| compound | space group | case | functional | remark | result |
|---|---|---|---|---|---|
| Sr2Zn2O2SeS | P3m1, trigonal | vacancy on the strontium sublattice (V_Sr), on the 1b lattice site, (x, y, z) = (1/3, 2/3, 0.49) | DD-RSH-CAM | further charges may be stable | (4+/-) thermodynamic transition level above the valence band edge 1.48 eV; (4+/-) thermodynamic transition level below the conduction band edge 2.52 eV; (-/2-) thermodynamic transition level above the valence band edge 1.52 eV; (-/2-) thermodynamic transition level below the conduction band edge 2.47 eV |
| rhombohedral lanthanum aluminum oxide | R-3c, rhombohedral | nitrogen substituting for oxygen adjacent to strontium substituting for lanthanum (N_O–Sr_La) | r2SCAN | the host may rearrange around N_O–Sr_La(+1) | (2+/+) thermodynamic transition level above the valence band edge 0.44 eV; (+/-) thermodynamic transition level above the valence band edge 0.65 eV |
| K3NbSe4 | Pnma | Tm on K's site, site 8d at 0.06 0.55 0.29 | HSE06 | further charges may be stable; 4f levels left out | (+/0) thermodynamic transition level above the valence band edge 1.95 eV; (+/0) thermodynamic transition level below the conduction band edge 0.71 eV |
| tilasite (CaMg(AsO4)F) | - | vacancy on the arsenic sublattice (V_As) | HSE06 | - | (3+/2+) thermodynamic transition level above the valence band edge 0.76 eV; (3+/2+) thermodynamic transition level below the conduction band edge 5.55 eV |
| CuCdGaS3 | Cm, monoclinic | lithium substituting for cadmium (Li_Cd) | HSE06 | - | (0/-) thermodynamic transition level above the valence band edge 0.07 eV; (0/-) thermodynamic transition level below the conduction band edge 1.35 eV |
| chalcopyrite CdSiSb2 | - | hydrogen at an interstitial site (H_i) | HSE06 | - | (+/-) thermodynamic transition level above the valence band edge 0.40 eV; (+/-) thermodynamic transition level below the conduction band edge 0.54 eV |
| silver indium tungsten oxide | P2/c, monoclinic | tungsten-on-indium antisite defect (W_In) | r2SCAN with HSE06 band edges | further charges may be stable | (3+/2+) thermodynamic transition level above the valence band edge 1.74 eV; (3+/2+) thermodynamic transition level below the conduction band edge 1.78 eV; (2+/+) thermodynamic transition level above the valence band edge 2.29 eV; (2+/+) thermodynamic transition level below the conduction band edge 1.23 eV; (+/0) thermodynamic transition level above the valence band edge 2.82 eV; (+/0) thermodynamic transition level below the conduction band edge 0.70 eV |
| ZnSiSb2 | I-42d | interstitial H | DD-RSH-CAM | - | (+/-) thermodynamic transition level above the valence band edge 0.28 eV; (+/-) thermodynamic transition level below the conduction band edge 0.80 eV |
| MgIn2SnAs4 | I-42m, tetragonal | vacancy on the tin sublattice (V_Sn) | HSE06 | - | (2+/0) thermodynamic transition level above the valence band edge 0.55 eV; (2+/0) thermodynamic transition level below the conduction band edge 0.37 eV |
| beta-gallia | - | zirconium substituting for gallium adjacent to a vacancy on the oxygen sublattice (Zr_Ga–V_O) | HSE06 | Zr_Ga–v_O(+3) is lower with its parts further apart | (3+/+) thermodynamic transition level above the valence band edge 2.49 eV; (3+/+) thermodynamic transition level below the conduction band edge 1.71 eV |
| amorphous La2O3 | - | interstitial Ni, mean over sites | r2SCAN | the same calculation in HSE06 failed its lab check; a learned potential made the glass | (4+/3+) thermodynamic transition level above the valence band edge 0.08 eV; (3+/2+) thermodynamic transition level above the valence band edge 0.62 eV; (2+/+) thermodynamic transition level above the valence band edge 1.74 eV; (+/0) thermodynamic transition level above the valence band edge 2.37 eV; (4+/2+) thermodynamic transition level above the valence band edge 0.35 eV |
| Ag2BeGeSe4 | I-4, tetragonal | vacancy on the selenium sublattice (V_Se) | HSE06 | - | (2+/+) thermodynamic transition level above the valence band edge 0.27 eV; (2+/+) thermodynamic transition level below the conduction band edge 1.43 eV; (+/0) thermodynamic transition level above the valence band edge 0.34 eV; (+/0) thermodynamic transition level below the conduction band edge 1.36 eV |
| rock-salt cadmium(II) sulfide | Fm-3m, cubic | nickel substituting for cadmium (Ni_Cd) | HSE06 | - | (+/0) thermodynamic transition level above the valence band edge 0.27 eV; (+/0) thermodynamic transition level below the conduction band edge 0.97 eV |
| ordered Ga0.2Al0.8Sb | Imm2, orthorhombic | hydrogen at an interstitial site (H_i) | DD-RSH-CAM | - | (+/-) thermodynamic transition level above the valence band edge 0.63 eV; (+/-) thermodynamic transition level below the conduction band edge 1.02 eV |
| monoclinic HfO2 | P21/c | Ba on Hf's site next to C on O's site | PBE0 | the host may rearrange around Ba_Hf–C_O(+4); Ba_Hf–C_O(+4) may not be converged | (4+/2+) thermodynamic transition level above the valence band edge 2.75 eV |
| ordered Ga0.5Al0.5N | Pmc21, orthorhombic | nitrogen self-interstitial (N_i) | r2SCAN with HSE06 band edges | further charges may be stable | (3+/2+) thermodynamic transition level above the valence band edge 0.29 eV; (2+/+) thermodynamic transition level above the valence band edge 0.50 eV |
| CaAlO(BO3) | Ccc2, orthorhombic | lithium substituting for calcium (Li_Ca) | DD-RSH-CAM | further charges may be stable | (+/0) thermodynamic transition level above the valence band edge 2.66 eV; (+/0) thermodynamic transition level below the conduction band edge 6.58 eV |
| zinc-blende gallium(III) arsenide | F-43m, cubic | gallium self-interstitial (Ga_i) | HSE06 | further charges may be stable | (+/0) thermodynamic transition level above the valence band edge 1.35 eV; (+/0) thermodynamic transition level below the conduction band edge 0.00 eV |
| MgSO4·H2O | C2/c | H vacancy | HSE06 | - | (+/0) thermodynamic transition level above the valence band edge 0.87 eV; (+/0) thermodynamic transition level below the conduction band edge 6.80 eV; (0/-) thermodynamic transition level above the valence band edge 1.70 eV; (0/-) thermodynamic transition level below the conduction band edge 5.97 eV |
| BaTe2F10 | C2/c | La on Ba's site | r2SCAN+rVV10 with HSE06 band edges | - | (+/-) thermodynamic transition level above the valence band edge 4.42 eV; (+/-) thermodynamic transition level below the conduction band edge 2.13 eV |
| rock-salt lead(II) telluride | Fm-3m, cubic | tellurium-on-lead antisite defect (Te_Pb) | HSE06 | further charges may be stable | (2+/+) thermodynamic transition level above the valence band edge 0.55 eV; (2+/+) thermodynamic transition level below the conduction band edge 0.60 eV; (+/2-) thermodynamic transition level above the valence band edge 0.64 eV; (+/2-) thermodynamic transition level below the conduction band edge 0.51 eV |
| Sr3Al3Ge2SbO14 | P321 | W on Sb's site | r2SCAN with HSE06 band edges | - | (+/0) thermodynamic transition level above the valence band edge 4.21 eV; (+/0) thermodynamic transition level below the conduction band edge 1.26 eV; (0/-) thermodynamic transition level below the conduction band edge 0.28 eV |
| As2TeSe2 | C2/m, monoclinic | vacancy on the selenium sublattice (V_Se), lattice site 4i, frac. coords [0.14, 0, 0.97] | DD-RSH-CAM | further charges may be stable | (2+/0) thermodynamic transition level above the valence band edge 0.53 eV; (2+/0) thermodynamic transition level below the conduction band edge 0.38 eV |
| stannic iodate | P-1, triclinic | niobium substituting for tin (Nb_Sn) | r2SCAN+rVV10 with HSE06 band edges | - | (+/-) thermodynamic transition level above the valence band edge 2.88 eV; (+/-) thermodynamic transition level below the conduction band edge 1.33 eV; (-/3-) thermodynamic transition level above the valence band edge 3.10 eV; (-/3-) thermodynamic transition level below the conduction band edge 1.11 eV |
| Mg2SiO4 | P-3m1 | O vacancy, site 6i at 0.19 0.81 0.22 | HSE06 | further charges may be stable | (2+/0) thermodynamic transition level above the valence band edge 3.51 eV; (2+/0) thermodynamic transition level below the conduction band edge 3.16 eV |
| InAl2Sb3 | Cc, monoclinic | antimony-on-indium antisite defect (Sb_In) | DD-RSH-CAM | further charges may be stable | (2+/+) thermodynamic transition level above the valence band edge 0.48 eV |
| amorphous HfSiO4 | - | interstitial Ag, mean over sites | HSE06 | this method failed its lab check; a learned potential made the glass; the carrier often lies away from the defect | (2+/+) thermodynamic transition level above the valence band edge 0.59 eV; (2+/+) thermodynamic transition level below the conduction band edge 5.35 eV |
| BaV8O21 | P-1, triclinic | barium self-interstitial (Ba_i) | r2SCAN with HSE06 band edges | further charges may be stable | (+/0) thermodynamic transition level above the valence band edge 2.37 eV |
| quartz-type germanium oxide | - | aluminum substituting for germanium adjacent to phosphorus substituting for germanium (Al_Ge–P_Ge) | r2SCAN | the host may rearrange around Al_Ge–P_Ge(-2); Al_Ge–P_Ge(-2) may not be converged; at or just beyond a band edge in HSE06 | (0/2-) thermodynamic transition level above the valence band edge 4.78 eV |
| sapphire (aluminium oxide) | - | vanadium substituting for aluminum | r2SCAN with HSE06 band edges | - | (2+/+) thermodynamic transition level above the valence band edge 1.98 eV; (2+/+) thermodynamic transition level below the conduction band edge 6.11 eV; (+/0) thermodynamic transition level above the valence band edge 3.14 eV; (+/0) thermodynamic transition level below the conduction band edge 4.96 eV; (0/-) thermodynamic transition level above the valence band edge 5.27 eV; (0/-) thermodynamic transition level below the conduction band edge 2.83 eV |
| ordered W0.5Mo0.5Se2 | Cmm2, orthorhombic | molybdenum self-interstitial (Mo_i) | HSE06 | - | (2+/+) thermodynamic transition level above the valence band edge 0.68 eV; (2+/+) thermodynamic transition level below the conduction band edge 0.82 eV; (0/-) thermodynamic transition level below the conduction band edge 0.11 eV |
| Be2TeSe | I-42d | interstitial Te | HSE06 | - | (2+/0) thermodynamic transition level above the valence band edge 0.22 eV; (2+/0) thermodynamic transition level below the conduction band edge 2.73 eV; (0/2-) thermodynamic transition level above the valence band edge 2.68 eV; (0/2-) thermodynamic transition level below the conduction band edge 0.28 eV |